Relaxed structures from a DFT study of Mo substituting for Cu at the (112)[1-10] symmetric tilt grain boundary in θ-CuAl2

They can include metastable forms and reference structures, such as a clean host or a free molecule. Learned potentials proposed many of the starting structures, and made any amorphous part.

A slab (Al92Cu45Mo), relaxed in r2SCAN with the first 26 atoms held:
138
Lattice="8.4873 4.8752 0 0 9.7504 0 0 0 36.73" pbc="T T F"
Al 4.653 9.861 16.33
Cu 5.326 12.283 16.344
Cu 1.134 2.365 16.442
Cu 1.128 7.278 16.404
Cu 5.34 7.372 16.353
Al 7.498 8.501 16.944
Al 7.402 13.268 17.236
Al 3.289 3.054 17.622
Al 3.202 7.982 17.62
Al 0.022 5.878 18.091
Al 8.321 5.877 18.073
Cu 2.542 5.522 18.235
Cu 2.274 10.495 18.33
Al 5.314 6.227 18.544
Cu 5.461 8.673 18.502
Al 5.428 11.358 18.605
Al 1.071 3.484 19.176
Al 1.094 8.432 19.334
Cu 7.394 7.242 19.864
Cu 7.496 12.094 19.878
Cu 3.29 2.313 19.969
Cu 3.291 7.186 19.957
Al 6.75 4.679 20.083
Al 3.899 9.619 20.14
Al 6.899 9.654 20.135
Al 3.986 4.658 20.159
Al 3.206 8.313 6.54
Al 3.201 3.479 6.976
Cu 3.199 6.041 7.18
Al 7.556 6.229 7.542
Al 7.323 11.1 7.538
Al 1.128 4.96 7.659
Al 5.259 4.967 7.693
Cu 1.133 7.434 7.791
Cu 5.27 7.441 7.806
Cu 1.138 2.536 7.919
Cu 5.264 12.293 7.932
Al 1.752 9.943 7.955
Al 4.642 9.946 7.975
Al 7.391 8.646 8.603
Al 7.492 13.517 8.595
Al 3.204 7.394 9.348
Al 3.204 2.399 9.47
Cu 1.094 3.788 10.004
Cu 5.313 3.794 10.026
Al 0.334 6.22 10.022
Al 6.066 6.236 10.046
Cu 1.069 8.614 10.01
Cu 5.326 8.625 10.041
Al 0.316 1.346 10.062
Al 6.085 11.107 10.081
Al 3.201 5.056 10.681
Al 3.195 9.831 10.71
Al 7.442 8.578 11.435
Al 7.439 13.452 11.435
Al 1.838 2.513 12.095
Cu 1.075 4.946 12.102
Cu 5.318 4.961 12.13
Al 1.842 7.388 12.088
Al 4.542 7.403 12.114
Cu 1.066 9.821 12.106
Cu 5.322 9.84 12.146
Al 4.557 12.284 12.12
Al 7.44 6.226 12.746
Al 7.441 11.098 12.753
Al 3.196 4.883 13.524
Al 3.192 9.727 13.518
Cu 1.067 1.268 14.181
Al 0.255 3.644 14.151
Al 6.099 3.705 14.211
Cu 1.059 6.144 14.174
Cu 5.324 6.171 14.212
Al 0.271 8.526 14.164
Al 6.083 8.587 14.227
Cu 5.314 11.037 14.228
Al 3.188 2.526 14.853
Al 3.192 7.404 14.862
Al 7.442 5.955 15.542
Al 7.451 10.949 15.56
Al 1.781 4.774 16.07
Al 1.817 9.681 16.085
Al 4.601 4.947 16.243
Al 1.144 1.103 20.71
Al 1.184 5.896 20.691
Al 5.379 7.297 21.394
Al 5.4 12.132 21.386
Al 2.468 3.544 22.136
Cu 3.282 6.023 22.131
Cu 7.507 6.046 22.051
Al 2.489 8.424 22.142
Al 8.302 8.435 22.088
Cu 7.547 10.939 22.092
Al 8.308 13.335 22.078
Cu 3.275 10.905 22.156
Al 5.398 4.738 22.759
Al 5.399 9.607 22.758
Al 1.14 1.242 23.535
Al 1.162 6.122 23.53
Al 4.026 2.41 24.242
Cu 3.256 4.829 24.211
Cu 7.526 4.859 24.153
Al 4.01 7.281 24.245
Al 6.75 7.277 24.161
Cu 3.261 9.717 24.233
Cu 7.524 9.736 24.154
Al 6.745 12.163 24.159
Al 1.155 3.582 24.877
Al 1.156 8.466 24.885
Al 5.368 4.884 25.549
Al 5.359 9.927 25.55
Cu 7.519 8.501 26.195
Al 8.375 11.022 26.241
Cu 7.514 13.363 26.222
Cu 3.24 3.624 26.328
Al 8.314 6.103 26.279
Cu 3.247 8.531 26.338
Al 2.566 6.092 26.358
Al 2.525 10.995 26.376
Al 5.351 7.301 26.969
Al 5.297 12.319 27.342
Al 1.103 3.634 27.722
Al 1.093 8.528 27.742
Al 6.549 9.921 27.867
Al 6.529 4.949 27.992
Cu 7.415 7.339 28.431
Al 3.625 4.827 28.541
Cu 3.304 7.294 28.549
Al 3.61 9.739 28.544
Cu 7.466 12.218 28.583
Cu 3.231 2.402 28.693
Al 1.092 6.071 28.911
Al 1.057 1.225 28.976
Cu 5.474 8.555 29.553
Mo 5.447 3.713 29.933
Al 5.408 6.258 30.04
Al 7.857 9.204 30.102
Al 5.547 10.943 30.122
Al 7.844 14.221 30.277
